Computed values

The (33-1) face of monoclinic InAl2P3 (Cc, #9) was studied in r2SCAN, where its surface formation energy equals 0.9 J m-2. The (01-12) face of trigonal YCdAsSe (P3m1, #156) was studied in r2SCAN+rVV10, where its surface formation energy equals 0.6 J m-2. Within r2SCAN, the (100) face of orthorhombic HgZn3Si4As8 (P2221, #17) is found to have a surface formation energy of 0.8 J m-2. The (01-11) face of trigonal NaY2BiS2 (P-3m1, #164) was studied in r2SCAN, where its surface formation energy equals 0.6 J m-2. Within r2SCAN, the (112) surface of Ho2ScOsB8 (Pmc21) is found to have a surface formation energy of 2.3 J m-2. The (112) face of D022 VPt3 was studied in r2SCAN, where its surface formation energy equals 1.9 J m-2. Within PBEsol, the (11-22) face of trigonal Hf3TaWSi3N (P-31m, #162) is found to have a surface formation energy of 2.4 J m-2. The (001) face of monoclinic Mg3Zn5Pt4O16 (P2, #3) was studied in r2SCAN, where its surface formation energy equals 1.6 J m-2. Within r2SCAN+rVV10, the (110) face of tetragonal Th3C4As (I-42m, #121) is found to have a surface formation energy of 0.8 J m-2. Within r2SCAN, the (110) face of monoclinic La7YO12 (C2/c, #15) is found to have a surface formation energy of 0.9 J m-2. The (0001) face of rhombohedral CaAl2Te4 (R-3m, #166) was studied in r2SCAN+rVV10, where its surface formation energy equals 0.1 J m-2. The (001) surface of Pt3Ag2Au4 (C2/m) was studied in r2SCAN+rVV10, where its surface formation energy equals 1.4 J m-2. Within r2SCAN, the (112) face of tetragonal strontium sulfate (I41/a, #88) is found to have a surface formation energy of 0.5 J m-2. Within r2SCAN+rVV10, the (10-2) face of monoclinic KLa4InTe4 (P2/m, #10) is found to have a surface formation energy of 0.6 J m-2. Within r2SCAN, the (100) face of tetragonal MgAl3SnN5 (I-4, #82) is found to have a surface formation energy of 2.8 J m-2. Within r2SCAN+rVV10, the (20-1) face of monoclinic Ag3SbSe2S2 (C2, #5) (remark: perhaps lowered by a distortion) is found to have a surface formation energy of 0.4 J m-2. Within r2SCAN, the (0001) face of rhombohedral In3GaO6 (R3, #146) is found to have a surface formation energy of 1.3 J m-2. The (121) face of orthorhombic Mg2ZnN2 (Ibam, #72) was studied in r2SCAN, where its surface formation energy equals 1.2 J m-2. The (102) face of orthorhombic Hf6N (Pmma, #51) was studied in r2SCAN, where its surface formation energy equals 2.1 J m-2. The (001) surface of Ca4P2O (I-42d) was studied in r2SCAN+rVV10, where its surface formation energy equals 0.9 J m-2. Within r2SCAN, the (010) surface of IrSiP3 (Pc) is found to have a surface formation energy of 1.6 J m-2. The (001) face of triclinic W3MoO12 (P-1, #2) was studied in r2SCAN+U+rVV10, where its surface formation energy equals 0.5 J m-2. Within r2SCAN+rVV10, the (02-21) face of rhombohedral KBa4Sr3Bi3Te3 (R3, #146) is found to have a surface formation energy of 0.6 J m-2. The (0001) face of rhombohedral Y2Zr2O6ClF (R3m, #160) was studied in r2SCAN+rVV10, where its surface formation energy equals 0.3 J m-2.